First-principles data

1. cubic TiVPtZn in No. 216: DFT-r2SCAN absorptive part of the interband relative permittivity at 0.5 eV 4.0, absorptive part of the interband relative permittivity at 0.75 eV 4.6, absorptive part of the interband relative permittivity at 1 eV 5.4, absorptive part of the interband relative permittivity at 1.25 eV 7.6, absorptive part of the interband relative permittivity at 1.5 eV 24, absorptive part of the interband relative permittivity at 2 eV 43
2. rhombohedral ZrTi3Se8 in No. 166: r²SCAN+rVV10 absorptive part of the interband relative permittivity at 3 eV 5.0, absorptive part of the interband relative permittivity at 5 eV 8.8
3. monoclinic V9Mn2 in No. 12: DFT-r2SCAN absorptive part of the interband relative permittivity at 3 eV 25, absorptive part of the interband relative permittivity at 5 eV 9.7
4. orthorhombic Ta4BC2 in No. 63: DFT-r2SCAN absorptive part of the interband relative permittivity at 0.5 eV 52, absorptive part of the interband relative permittivity at 0.75 eV 41, absorptive part of the interband relative permittivity at 1 eV 37, absorptive part of the interband relative permittivity at 1.25 eV 35, absorptive part of the interband relative permittivity at 1.5 eV 32, absorptive part of the interband relative permittivity at 2 eV 25
5. tetragonal SrCa4La in No. 123: DFT-r2SCAN absorptive part of the interband relative permittivity at 0.5 eV 82, absorptive part of the interband relative permittivity at 0.75 eV 46, absorptive part of the interband relative permittivity at 1 eV 26, absorptive part of the interband relative permittivity at 1.25 eV 19, absorptive part of the interband relative permittivity at 1.5 eV 13, absorptive part of the interband relative permittivity at 2 eV 6.9
6. hexagonal Mg14ZrZn in No. 187: DFT-r2SCAN absorptive part of the interband relative permittivity at 0.5 eV 128, absorptive part of the interband relative permittivity at 0.75 eV 101, absorptive part of the interband relative permittivity at 1 eV 74, absorptive part of the interband relative permittivity at 1.25 eV 49, absorptive part of the interband relative permittivity at 1.5 eV 37, absorptive part of the interband relative permittivity at 2 eV 19
7. trigonal CsKAu2Te2 in No. 164: r²SCAN+rVV10 absorptive part of the interband relative permittivity at 3 eV 5.9, absorptive part of the interband relative permittivity at 5 eV 4.2
8. cubic ScAuZn2 in No. 216: DFT-r2SCAN absorptive part of the interband relative permittivity at 3 eV 14, absorptive part of the interband relative permittivity at 5 eV 9.5
9. tetragonal HfTa2Mo in No. 123: DFT-r2SCAN absorptive part of the interband relative permittivity at 3 eV 19, absorptive part of the interband relative permittivity at 5 eV 15
10. Zr6Ru5Pt in Immm: DFT-r2SCAN absorptive part of the interband relative permittivity at 0.5 eV 85, absorptive part of the interband relative permittivity at 0.75 eV 45, absorptive part of the interband relative permittivity at 1 eV 30, absorptive part of the interband relative permittivity at 1.25 eV 25, absorptive part of the interband relative permittivity at 1.5 eV 25, absorptive part of the interband relative permittivity at 2 eV 17
11. monoclinic Ta5Nb2W5 in No. 12: DFT-r2SCAN absorptive part of the interband relative permittivity at 0.5 eV 89, absorptive part of the interband relative permittivity at 0.75 eV 37, absorptive part of the interband relative permittivity at 1 eV 22, absorptive part of the interband relative permittivity at 1.25 eV 18, absorptive part of the interband relative permittivity at 1.5 eV 19, absorptive part of the interband relative permittivity at 2 eV 21
12. rhombohedral Sc4MgRhIr2 in No. 166: DFT-r2SCAN absorptive part of the interband relative permittivity at 3 eV 8.9, absorptive part of the interband relative permittivity at 5 eV 12